Calculated properties

DFT (LDA) predicts that tetragonal K₂Ca₂SbBi [P4mm] has a volume of 37 Å³ per atom.
DFT-PBEsol gives hexagonal AuAgK₂S₂ [P6̄m2] (remark: without LO-TO splitting) a highest zone-center phonon of 223 cm⁻¹.
r²SCAN+rVV10 predicts that CSe2 [P42/mnm] (at 4.5 GPa) (remark: without LO-TO splitting) has a highest zone-center phonon of 1301 cm⁻¹.
vdW-DF-cx predicts that triclinic CuPd₄Mn [P1̄] has a density of states within about 0.4 eV of the Fermi level of 0.766 states/eV per atom and a largest spin moment on one atom of 3.689 μB.
DFT-PBEsol predicts that chalcopyrite CdSiAs2 [I-42d] (+2% uniaxial strain along [001]) has a hole mass (harmonic mean over directions) of 0.106 m_e, an energy relative to the unstrained cell of 1.454 meV/atom and a uniaxial stress, positive in tension of 1.036 GPa.
DFT-r2SCAN gives rhombohedral CoRu₃Sc₂ [R3̄m] (+1% uniaxial deformation along [0001]) a density of states within about 0.2 eV of the Fermi level of 0.701 states/eV per atom, a spin polarisation near the Fermi level of -25.05 %, a largest spin moment on one atom of 1.466 μB, an orbital moment of the most magnetic element of 0.085 μB, an energy relative to the unstrained cell of 1.096 meV/atom and a uniaxial stress, positive in tension of 2.340 GPa.
DFT (LDA) predicts that rhombohedral ordered WSe₁.₅Te₀.₅ [R3m] has a hole mass (harmonic mean over directions) of 0.989 m_e.
Stillinger-Weber (force field) gives rhombohedral ZnHg₄Se₂Te₃ [R3m] (+4.5% shear, axes [0001] and [11̄00]) an energy relative to the unstrained cell of 2.960 meV/atom and a shear stress of 0.694 GPa.